- first intermediate in the aqueous cleavage of the Si-O bond of Si(OH)F2-OSi(OH)3 (a cluster model of SiO2) by F⁻, 3 further explicit waters, etchant at 1 mol/L, associative path; at this point: adduct: B3LYP-D4/C-PCM Si–O distance to the leaving group 1.640 Å
- second transition state in the aqueous cleavage of the Si-O bond of Si(OH)3-OSiH3 (a cluster model of SiO2) by acid hydrolysis with H3O⁺, 1 further explicit water, etchant at 1 mol/L, associative path; at this point: Si-O breaks and H transfer: B3LYP-D4/C-PCM Si–O distance to the leaving group 2.279 Å, absolute value of the imaginary frequency 163 1/cm
- first transition state in the aqueous cleavage of the Si-O bond of Si(OH)3-OAl(OH)3⁻ (a cluster model of a silicate of Al) by F⁻, 3 further explicit waters, etchant at 1 mol/L, associative path; at this point: Si-F forms: B3LYP-D4/C-PCM (remark: continuum solvation is poor at so high a charge) Si–O distance to the leaving group 1.618 Å, absolute value of the imaginary frequency 160 1/cm, bond-forming Si–F distance 2.068 Å, angle θ between the incipient bond and the bond to the leaving group (LG) 87 deg
- the first transition state in the aqueous cleavage of the Si-O bond of Si(OSiH3)2(OCH3)-OSiH3 (a cluster model of SiO2) by HF, 3 further explicit waters, etchant at 1 mol/L, associative path; at this point: Si-F forms and H transfer: B3LYP-D4/C-PCM Si–O distance to the leaving group 1.639 Å, absolute value of the imaginary frequency 193 1/cm, bond-forming Si–F distance 2.134 Å, angle θ between the incipient bond and the bond to the leaving group (LG) 82 deg
- TS2 structure on the Si–O cleavage pathway of SiF₃-OSi(OH)₂F (a molecular model of SiO₂) reacting with HF in water, 3 further explicit waters, etchant at 1 mol/L, associative path; at this point: Si-O forms and H transfer: B3LYP-D4/C-PCM Si–O distance to the leaving group 1.719 Å, absolute value of the imaginary frequency 348 1/cm, bond-forming Si–O distance 2.149 Å, angle θ between the incipient bond and the bond to the leaving group (LG) 84 deg
- first transition state in the aqueous cleavage of the Si-O bond of Si(OH)2F-OH by HF with H3O⁺, 3 further explicit waters, etchant at 1 mol/L, its parts already together, associative path; at this point: Si-F forms and H transfer: B3LYP-D4/C-PCM Si–O distance to the leaving group 1.630 Å, absolute value of the imaginary frequency 214 1/cm, bond-forming Si–F distance 2.240 Å, angle θ between the incipient bond and the bond to the leaving group (LG) 82 deg
- first transition state in the aqueous cleavage of the Si-O bond of Si(NH2)(OH)2-OSiH3 (a cluster model of silicon oxynitride) by HF2⁻, 3 further explicit waters, etchant at 1 mol/L, associative path; at this point: Si-F forms: B3LYP-D4/C-PCM Si–O distance to the leaving group 1.640 Å, absolute value of the imaginary frequency 176 1/cm, bond-forming Si–F distance 2.312 Å, angle θ between the incipient bond and the bond to the leaving group (LG) 172 deg
- second transition state in the aqueous cleavage of the Si-O bond of Si(OH)2-O in the ring Si(OH)2O(Si(OH)2O)2 (a cluster model of strained SiO2) by HF with H3O⁺, 3 further explicit waters, etchant at 1 mol/L, its parts already together, associative path; at this point: H transfer: B3LYP-D4/C-PCM Si–O distance to the leaving group 1.873 Å, absolute value of the imaginary frequency 499 1/cm
- the sixth transition state in the aqueous cleavage of the Si-O bond of SiF3-OPO(OH)2 (a cluster model of phosphosilicate glass) by HF2⁻, 3 further explicit waters, etchant at 1 mol/L, associative path; at this point: Si-O breaks: B3LYP-D4/C-PCM Si–O distance to the leaving group 3.189 Å, absolute value of the imaginary frequency 53 1/cm
- second transition state in the aqueous cleavage of the Si-O bond of SiF3-OSi(NH2)3 (a cluster model of silicon oxynitride) by HF, 3 further explicit waters, etchant at 1 mol/L, associative path; at this point: 2 H transfers: B3LYP-D4/C-PCM Si–O distance to the leaving group 1.649 Å, absolute value of the imaginary frequency 489 1/cm
- gaseous SiOI2⁻, doublet, anion of: diiodooxosilicon: ωB97X-D3(BJ) silicon–oxygen distance 1.539 Å, centre-to-ligand Si–I distance 2.560 Å, angle between two Si–I bonds 102 deg, I-Si-O bond angle 115 deg
- the second intermediate in the aqueous cleavage of the Si-O bond of Si(OH)F2-OSiH3 (a cluster model of SiO2) by HF with H3PO4, 3 further explicit waters, etchant at 1 mol/L, its parts already together, associative path; at this point: adduct: B3LYP-D4/C-PCM Si–O distance to the leaving group 1.885 Å